CsMoO3 in P2_1/m, No. 11; r2SCAN+rVV10; net magnetization: 0.20 μ_B/atom
(11-20) TiAuAl surface in P6_3/mmc, No. 194, 8.8 Å thick layer; r2SCAN; electron work function: 4.66 eV